DFT results

hydroxylated monoclinic HfO2(-111) surface (2.3 terminal OH/nm², 2.3 bridging OH/nm²), intact adsorbed Sn(NMe2)4, coverage 0.76 per nm² / r²SCAN on r²SCAN+rVV10 geometries (remark: at best metastable, as a reacted form is lower) / adsorption-induced vacuum level shift ΔE_vac (relative to the surface without adsorbate): -0.35 eV
orthorhombic O3PbZr, bismuth incorporated on the zirconium sublattice (Bi_Zr), with the pure elements as reservoirs / r²SCAN with HSE06 band edges (remark: not checked against measurements) / formation energy (EF = Eg/2): 7.89 eV / stable charge state q at midgap EF: -1 e
clean GaAs(111)A-(2×2) surface, reaction Ga(CH3)3(g) → Ga(CH3)2* + CH3* (dissociative adsorption; Ga(CH3)2 goes to the As atom and CH3 to the Ga atom) at two bonded surface atoms (bare Ga and bare As), 1.66 nm² cell / transition-state theory on RPBE//r²SCAN+rVV10 (remark: r2SCAN+rVV10 missed its lab check on barriers) / log10 of the gas-surface reaction rate in s⁻¹ per free site at a reactant gas pressure of 1 Torr and 400 °C: -6.1 / log10 of the gas-surface reaction rate in s⁻¹ per free site at a reactant gas pressure of 1 Torr and 550 °C: -5.2 / log10 of the gas-surface reaction rate in s⁻¹ per free site at a reactant gas pressure of 1 Torr and 700 °C: -4.5
4H-CSi in P6_3mc, nitrogen incorporated on the carbon sublattice paired with titanium incorporated on the silicon sublattice (N_C–Ti_Si), 4H polytype, charge 0, spin 1/2, on the hexagonal site of C and the quasi-cubic site of Si, about Cs symmetry, nucleus: Si with 4 C at 1.85 to 1.91 Å, 3.22 Å from the atom with the most spin / DD-PBE0 on HSE06 geometries (remark: the isotropic part lacks core polarization) / Si-29 contact hyperfine constant: -41.7 MHz / ²⁹Si dipolar hyperfine coupling T (A∥ = a_iso + 2T): -1.69 MHz
gas-phase dissociative electron attachment e⁻ + Y(allyl)3 → Y(allyl)2 + allyl⁻ / B2GP-PLYP-D3(BJ)//ωB97X-D3(BJ) (remark: not checked against measurements) / thermochemical threshold at 0 K: 2.79 eV
NZr in Fm-3m, iridium incorporated on the nitrogen sublattice (Ir_N), rich limits set by the pure elements or spontaneous vacancies, ignoring other compounds / PBEsol on r²SCAN geometries (remark: not checked against measurements) / defect formation energy of dissolved Ir, Zr-rich chemical potentials, bulk Ir reference: 3.19 eV / defect formation energy of dissolved Ir, N-rich chemical potentials, bulk Ir reference: 6.16 eV
wurtzite GaN, lithium incorporated on the gallium sublattice paired with tin incorporated on the gallium sublattice (Li_Ga–Sn_Ga), charge 0, spin 1/2, about C1 symmetry, nucleus: Ga with 4 N at 1.92 to 1.95 Å, 1.94 Å from the atom with the most spin / HSE (remark: the isotropic part lacks core polarization) / gallium-69 hyperfine parameter along the principal axis of weakest coupling: -101 MHz / ⁶⁹Ga principal hyperfine coupling constant (second largest in magnitude): -102 MHz / ⁶⁹Ga principal hyperfine coupling constant (largest in magnitude): -104 MHz
gas-phase dissociation BH(iPr)2⁺ → B(iPr)2 + H⁺ / ωB97M-V//ωB97X-D3(BJ) (remark: not checked against measurements) / 0 K dissociation energy: 8.89 eV
α-cristobalite SiO2(101) with 4.9 single silanols per nm², reaction O-SiMe2Cl* + NH3 → O-SiMe2(NH2)* + HCl (co-reactant's ligand exchange; following O-H* + SiMe2Cl2 → O-SiMe2Cl* + HCl; the grafted Si is bonded to one O of the surface), 1.63 nm² cell / HSE06-D3(BJ)//r²SCAN+rVV10 with a ωB97M-V cluster correction (remark: not checked against measurements) / pre-reaction adsorption energy (negative = energetically favorable): -0.68 eV / energy of the separated products relative to the separated reactants: 0.39 eV / reaction energy from isolated reactants to adsorbed products (before desorption): -0.05 eV / ΔE_des (gaseous product): 0.44 eV
a-In–Ga–Zn–O with cation ratio In:Ga:Zn = 1:4:1, Zn atom (neighbours O at 1.88, 2.03, 2.03 and 2.15 Å; nearest metal Ga at 2.82 Å; 2.36 Å from the defect) at an O vacancy (charge +2; the missing O was bonded to 1 Ga and 2 Zn; nearest metals Ga at 2.2 Å, Zn at 2.4 Å, Zn at 2.6 Å, Ga at 3.2 Å and Ga at 3.5 Å) / HSE06 ΔSCF on r²SCAN geometries (remark: not checked against measurements; a learned potential made the glass; includes a lasting rearrangement of the glass; without the cell's charged background, about 0.2 eV higher per unit of positive charge) / Zn 2p binding energy relative to the average for zinc in the defect-free film: 1.12 eV
anatase TiO2(101) fluorinated to 5.2 terminal and 5.2 bridging F per nm², following replacement of 3.4 O per nm² with 2 F apiece, reaction O(surface) + F2(g) → 2 F(surface) + 1/2 O2(g), 1.16 nm² cell / RPBE//r²SCAN+rVV10 (remark: not checked against measurements; a rebuilt layer, which a real surface needn't reach) / avg. reaction energy, zero to current coverage: -3.79 eV
polar orthorhombic HfO2 (space group Pca2_1) with 6.25% of the cations replaced by Y and 6.25% by Ta, (001) film at 0% biaxial strain, one quasi-random Hf28Y2Ta2O64 cell, uniform polarization reversal with oxygen crossing the cation planes, through Pbcm / r²SCAN+rVV10 / volume per cation site (TS): 32.55 Å3 / computed band-gap energy (at the transition state): 4.27 eV